We ran r²SCAN+rVV10 on Me2NH/Ti(0001) (clean surface) (molecular adsorption, coverage 0.84 nm⁻²) (remark: the slab's magnetism is unchecked; the slab's magnetism is probably much exaggerated) and found that its change in work function on adsorption (ΔΦ) is -0.79 eV and its magnitude of the net Hirshfeld spin moment on the adsorbate is 0.35 μB. When an O atom (neighbours Ga at 1.83 Å (which has 4 O), In at 2.20 Å (5 O), In at 2.26 Å (6 O), In at 2.42 Å (6 O); 3.34 Å from the defect) at an O vacancy (charge +1; the missing O was bonded to 2 In and 1 Ga; nearest metals In at 2.0 Å, Ga at 2.0 Å, In at 2.1 Å, Ga at 3.3 Å and Zn at 3.5 Å) in amorphous InGaZnO4 cooled from the melt at 3 K/ps is calculated with LAK on r²SCAN geometries (remark: a learned potential made the glass; it may ionize in a larger cell; this form is never the stable one in HSE06), the local s spin magnetization inside the PAW sphere is 0.005 electrons and the spin-up minus spin-down p occupancy of the atom's PAW sphere is 0.047 electrons. When w-AlN with 2.08% P on the anion sublattice (supercell of Al48PN47, σ_ij = 0 for all components) is calculated with HSE06 hybrid DFT (remark: not checked against measurements), the lattice parameter a is 3.120 Å and the c-axis lattice constant is 4.995 Å. When an O-site vacancy in ordered Hf0.5Zr0.5O2 (Pc) (O site, 2 Hf + 2 Zr neighbours at a mean 2.19 Å, net moment 1 μB at charge -1 and 0 μB at charge -2) is calculated with r2SCAN meta-GGA (remark: one charge would lose its carrier to a band; such barriers missed their lab check, and real ones can be far lower), the classical electron trapping barrier from configuration-coordinate potential energy curves, defect charge -1 before capture is 0.16 eV. When the gas-phase ion-pair formation e⁻ + ZrF4(py) → ZrF3(py)⁺ + F⁻ + e⁻ (py: pyridine) is calculated with ωB97M-V//ωB97X-D3(BJ) (remark: not checked against measurements), the thermodynamic threshold energy at 0 K is 8.81 eV. When the complex formed by Ti at the Si position and a H interstitial defect in β-Si3N4 (charge 0, spin 1/2, about Cs symmetry, nucleus: Ti with 5 N at 1.91 to 2.54 Å and 1 H at 2.32 Å, part of the defect and with the most spin) is calculated with HSE06 hybrid DFT (remark: transition-metal guests' couplings missed their lab check; much of the isotropic part may be the PAW potential's error; the orbital term is left out, and may be large), the isotropic HFCC of titanium-47 is 40.4 MHz. We ran PBEsol ΔSCF on r²SCAN+rVV10 geometries on a W atom (bonded to 6 F, and to O of the surface) of intact adsorbed WF6 on O-precovered Ru(0001) (0.25 ML, hcp sites, 2×2) (coverage = 0.99/nm2) (remark: not checked against measurements; partly dissociated, with a bond stretched by over 18%; a bond of the surface opens; less sure for a transition metal in a compound) and found that its ΔE_B(W 4f7/2) relative to W bound to 6 F in WF6(g), with the adsorbate-free work function φ added to the Fermi-referenced E_B is -5.40 eV. We ran r²SCAN+rVV10 on the reaction O-H* + ZrCp(NMe2)3 → O-Zr(C5H5)(NMe2)2* + HNMe2 (first ligand exchange) on monoclinic HfO2(001) with a bridging hydroxyl coverage of 7.6 OH/nm² (in-plane supercell area 1.06 nm²) and found that its r(Zr-O), bond formed, in the product geometry is 2.27 Å. We ran r2SCAN meta-GGA on one N atom replacing one O atom in amorphous In-Ga-Zn oxide (In:Ga:Zn atomic ratio 2:1:2) (oxygen site, original nearest neighbors: Ga 1.90 Å, Zn 2.05 Å, Zn 2.05 Å, Zn 2.05 Å) (remark: a learned potential made the glass; not checked against measurements, and a related check on crystals missed; a single hole may be bound too weakly; one site in one model) and found that its defect correlation energy U_eff is -0.55 eV. We ran HSE06 hybrid DFT on Cr on Si's site in α-quartz SiO2 (P3221) (charge 0, spin 1, about C2 symmetry, nucleus: O with 2 Si at 1.61 Å, 3.53 Å from the atom with the most spin, mean of 2 alike) and found that its ¹⁷O HFC principal value A_ii (lowest in magnitude) is -0.37 MHz, its ¹⁷O A-tensor eigenvalue of intermediate magnitude is -0.43 MHz, its ¹⁷O principal hyperfine coupling constant (largest in magnitude) is -1.22 MHz and its core spin-polarisation contribution to A_iso(¹⁷O) is 0.05 MHz. We ran HSE06 ΔSCF on r²SCAN+rVV10 geometries on a Cl atom (bonded to Al; accepting 2 H bonds from O) of intact adsorbed AlMe2Cl on hydroxylated alpha-phase Al2O3 (0001) with 15.3 × 10¹⁴ bridging OH groups per cm² (coverage = 0.73/nm2) (remark: not checked against measurements) and found that its core-level Cl 2p3/2 binding-energy shift (relative to Cl bonded to Al in gaseous AlMe2Cl) is -2.64 eV. We ran optB88-vdW//rev-vdW-DF2 on the reaction Al(CH3)2(Cp)* → Al(CH3)2* + (Cp)* on Al/Sc-terminated Al3Sc(111) (remark: this method puts whole depositions too far uphill) and found that its reaction energy E_rxn, non-interacting separate adsorbates is -0.97 eV. When thorium at the Σ5 (001) twist grain boundary in face-centered cubic iridium (1 solute atom per 0.74 nm²) is calculated with GGA-PBEsol (remark: only its sign in r2SCAN was checked against measurements), the change in ideal work of separation per segregant atom, Rice-Wang thermodynamic model, segregant at its most favourable site on either fracture surface (negative if embrittling) is -2.91 eV. We ran rev-vdW-DF2 on SiH2F2(ads) → SiHF2(ads) + H(ads) on C54-TiSi2(131) (Si/Ti termination, a < b < c) and found that its silicon-hydrogen distance in the activated complex (bond being broken) is 1.90 Å, its imaginary frequency of the transition state (magnitude, rigid slab) is 269 1/cm, its q_Bader(ads) at the TS is -0.85 e and its ZPE(TS) − ZPE(reactant state) is -0.08 eV. When the gas-phase reaction PdMe2(cod) → PdMe2 + cod (cod: 1,5-cyclooctadiene) is calculated with a collision-limit estimate on CCSD(T)//PBE0-D3(BJ) (remark: not checked against measurements), the upper-limit estimate of log10(k_∞ / s⁻¹) at T = 200 °C is 0.9, the upper-limit estimate of log10(k_∞ / s⁻¹) at T = 300 °C is 4.2 and the upper-limit estimate of log10(k_∞ / s⁻¹) at T = 400 °C is 6.4. When the reaction GeH2(g) + H* → GeH3* (insertion in a surface bond) at a surface Ge atom on H-covered Ge(001)-2×1 (2.56 nm² cell) is calculated with rev-vdW-DF2//r²SCAN+rVV10 (remark: not checked against measurements), the energy of adsorption before reaction, with negative values for bound states is -0.98 eV and the reaction energy ΔE, separated reactants → product is -2.13 eV.